First-principles data

formula, symmetry, experimental value, method, result
α-neptunium, -, -, r2SCAN, "a-axis plasma energy 2.4 eV; ħω_p,b 2.6 eV; plasma frequency ωp along c 2.6 eV"
Sc5As4Se, Immm, -, r2SCAN, ħω_p 3.3 eV; RMS Fermi speed 0.65 ×10⁶ m/s; DOS at EF summed over both spin channels 0.21 per eV per atom; λ 0.15; electron–phonon transport coupling constant λtr 0.18; phonon energy at which the cumulative transport electron-phonon coupling reaches half its total 28 meV
C15 Fe2Hf, -, -, PBEsol, majority-spin plasma energy 3.0 eV; N(EF) for majority spin 0.40 per eV per atom; electron-phonon coupling strength in the majority-spin channel 0.28; majority-spin transport electron-phonon coupling constant 0.29; plasma frequency of the minority-spin carriers 2.8 eV; minority-spin DOS at EF 0.33 per eV per atom
half-Heusler ZnNiSb, -, -, PBEsol+SOC, ħω_p 6.6 eV; RMS Fermi speed 0.86 ×10⁶ m/s; electron–phonon coupling-weighted log-average phonon energy ħω_log 14 meV; ħω̄_2 17 meV; EPC constant λ × second moment of the phonon energy ⟨ω²⟩ 89 meV²; λ-weighted median phonon energy 16 meV
La5B2N6, "C2/m, No. 12", -, r2SCAN, ħω_p 1.9 eV; RMS Fermi speed 0.49 ×10⁶ m/s; electron–phonon coupling-weighted log-average phonon energy ħω_log 29 meV; ħω̄_2 48 meV; EPC constant λ × second moment of the phonon energy ⟨ω²⟩ 540 meV²; λ-weighted median phonon energy 29 meV
D03-ordered triiron aluminide, -, -, PBEsol, majority-spin plasma energy 3.0 eV; N(EF) for majority spin 0.21 per eV per atom; electron-phonon coupling strength in the majority-spin channel 0.17; majority-spin transport electron-phonon coupling constant 0.16; plasma frequency of the minority-spin carriers 2.6 eV; minority-spin DOS at EF 0.46 per eV per atom
cubic Laves phase Pt2Ca, -, -, r2SCAN, ħω_p 4.9 eV; RMS Fermi speed 0.49 ×10⁶ m/s; DOS at EF summed over both spin channels 0.72 per eV per atom; λ 0.50; electron–phonon transport coupling constant λtr 0.52; phonon energy at which the cumulative transport electron-phonon coupling reaches half its total 9.7 meV
Au, Fm-3m, "plasma energy 9.03 eV, electron–phonon coupling constant 0.13 (femtosecond pump-probe reflectivity)", r2SCAN, ħω_p 9.1 eV; RMS Fermi speed 1.44 ×10⁶ m/s; DOS at EF summed over both spin channels 0.27 per eV per atom; λ 0.21; electron–phonon transport coupling constant λtr 0.21; phonon energy at which the cumulative transport electron-phonon coupling reaches half its total 8.5 meV
CuHfGe2, "P4/nmm, No. 129", -, r2SCAN, a-axis plasma energy 5.4 eV; plasma frequency ωp along c 3.8 eV
Sc2SiS, "Cmcm, No. 63", -, r2SCAN, "a-axis plasma energy 2.8 eV; ħω_p,b 2.7 eV; plasma frequency ωp along c 3.5 eV"
Zn2Ho, "Imma, No. 74", -, r2SCAN, "a-axis plasma energy 4.9 eV; ħω_p,b 4.1 eV; plasma frequency ωp along c 3.8 eV"
η2-AlCu, -, -, r2SCAN, ħω_p 6.8 eV; RMS Fermi speed 1.12 ×10⁶ m/s; DOS at EF summed over both spin channels 0.19 per eV per atom; λ 0.20; electron–phonon transport coupling constant λtr 0.20; phonon energy at which the cumulative transport electron-phonon coupling reaches half its total 21 meV
Ga2MgSc2, "P4/mbm, No. 127", -, r2SCAN, ħω_p 3.5 eV; RMS Fermi speed 0.38 ×10⁶ m/s; DOS at EF summed over both spin channels 0.63 per eV per atom; λ 0.41; electron–phonon transport coupling constant λtr 0.44; phonon energy at which the cumulative transport electron-phonon coupling reaches half its total 18 meV
Zr4BN, "Imma, No. 74", -, r2SCAN, ħω_p 2.6 eV; RMS Fermi speed 0.37 ×10⁶ m/s; electron–phonon coupling-weighted log-average phonon energy ħω_log 23 meV; ħω̄_2 34 meV; EPC constant λ × second moment of the phonon energy ⟨ω²⟩ 230 meV²; λ-weighted median phonon energy 21 meV
Pt6Si5, "P21/m, No. 11", -, PBEsol, ħω_p 3.0 eV; RMS Fermi speed 0.65 ×10⁶ m/s; DOS at EF summed over both spin channels 0.13 per eV per atom; λ 0.31; electron–phonon transport coupling constant λtr 0.36; phonon energy at which the cumulative transport electron-phonon coupling reaches half its total 8.1 meV
Hf4AlC2S, P-6m2, -, r2SCAN, ħω_p 3.2 eV; RMS Fermi speed 0.57 ×10⁶ m/s; DOS at EF summed over both spin channels 0.18 per eV per atom; λ 0.17; electron–phonon transport coupling constant λtr 0.19; phonon energy at which the cumulative transport electron-phonon coupling reaches half its total 20 meV